r²SCAN predicts that TaTi3N2 in Cmcm has an imaginary dielectric function ε2 (interband only) at 3 eV of 14 and an imaginary dielectric function ε2 (interband only) at 5 eV of 8.0.
r²SCAN gives Ga4Ir2RuCa in R-3m an imaginary dielectric function ε2 (interband only) at 3 eV of 13 and an imaginary dielectric function ε2 (interband only) at 5 eV of 5.5.
r²SCAN gives Pd3Ca2Sb2 in C2/m an imaginary dielectric function ε2 (interband only) at 3 eV of 8.4 and an imaginary dielectric function ε2 (interband only) at 5 eV of 6.0.
r²SCAN predicts that ScTaPt2 in Amm2 has an imaginary dielectric function ε2 (interband only) at 0.5 eV of 62, an imaginary dielectric function ε2 (interband only) at 0.75 eV of 40, an imaginary dielectric function ε2 (interband only) at 1 eV of 32, an imaginary dielectric function ε2 (interband only) at 1.25 eV of 30, an imaginary dielectric function ε2 (interband only) at 1.5 eV of 28 and an imaginary dielectric function ε2 (interband only) at 2 eV of 22.
r²SCAN predicts that Ga2Pt2Ca in P4/nmm has an imaginary dielectric function ε2 (interband only) at 0.5 eV of 94, an imaginary dielectric function ε2 (interband only) at 0.75 eV of 63, an imaginary dielectric function ε2 (interband only) at 1 eV of 46, an imaginary dielectric function ε2 (interband only) at 1.25 eV of 35, an imaginary dielectric function ε2 (interband only) at 1.5 eV of 24 and an imaginary dielectric function ε2 (interband only) at 2 eV of 16.
r²SCAN gives Y2RuPt3Ga4 in P-4m2 an imaginary dielectric function ε2 (interband only) at 3 eV of 8.4 and an imaginary dielectric function ε2 (interband only) at 5 eV of 6.5.
r²SCAN gives Sn2InAu2 in P21/m an imaginary dielectric function ε2 (interband only) at 0.5 eV of 143, an imaginary dielectric function ε2 (interband only) at 0.75 eV of 102, an imaginary dielectric function ε2 (interband only) at 1 eV of 70, an imaginary dielectric function ε2 (interband only) at 1.25 eV of 49, an imaginary dielectric function ε2 (interband only) at 1.5 eV of 38 and an imaginary dielectric function ε2 (interband only) at 2 eV of 25.
r²SCAN predicts that PtIr3Ge4 in Pm has an imaginary dielectric function ε2 (interband only) at 0.5 eV of 18, an imaginary dielectric function ε2 (interband only) at 0.75 eV of 12, an imaginary dielectric function ε2 (interband only) at 1 eV of 8.2, an imaginary dielectric function ε2 (interband only) at 1.25 eV of 9.2, an imaginary dielectric function ε2 (interband only) at 1.5 eV of 11 and an imaginary dielectric function ε2 (interband only) at 2 eV of 17.
r²SCAN predicts that CrFe3 in Pm-3n has an imaginary dielectric function ε2 (interband only) at 3 eV of 21 and an imaginary dielectric function ε2 (interband only) at 5 eV of 7.8.
r²SCAN gives Ni2LaBaP2 in P-3m1 an imaginary dielectric function ε2 (interband only) at 3 eV of 7.6 and an imaginary dielectric function ε2 (interband only) at 5 eV of 5.5.
r²SCAN gives Ti5Mn4Ru in P4/mmm an imaginary dielectric function ε2 (interband only) at 3 eV of 21 and an imaginary dielectric function ε2 (interband only) at 5 eV of 11.
r²SCAN gives Heusler LiAg2Sn in Fm-3m an imaginary dielectric function ε2 (interband only) at 0.5 eV of 30, an imaginary dielectric function ε2 (interband only) at 0.75 eV of 19, an imaginary dielectric function ε2 (interband only) at 1 eV of 6.6, an imaginary dielectric function ε2 (interband only) at 1.25 eV of 3.1, an imaginary dielectric function ε2 (interband only) at 1.5 eV of 1.8 and an imaginary dielectric function ε2 (interband only) at 2 eV of 4.0.
r²SCAN predicts that Zn9Pd2Ca3 in Immm has an imaginary dielectric function ε2 (interband only) at 3 eV of 6.3 and an imaginary dielectric function ε2 (interband only) at 5 eV of 4.6.
r²SCAN gives Ga3Pt2La3 in P-62m an imaginary dielectric function ε2 (interband only) at 3 eV of 9.1 and an imaginary dielectric function ε2 (interband only) at 5 eV of 7.6.
r²SCAN predicts that Al3Zn4Ag2 in P3m1 has an imaginary dielectric function ε2 (interband only) at 0.5 eV of 202, an imaginary dielectric function ε2 (interband only) at 0.75 eV of 177, an imaginary dielectric function ε2 (interband only) at 1 eV of 112, an imaginary dielectric function ε2 (interband only) at 1.25 eV of 53, an imaginary dielectric function ε2 (interband only) at 1.5 eV of 37 and an imaginary dielectric function ε2 (interband only) at 2 eV of 18.
r²SCAN predicts that ZnIr2Sc3 in P4/mmm has an imaginary dielectric function ε2 (interband only) at 3 eV of 8.5 and an imaginary dielectric function ε2 (interband only) at 5 eV of 16.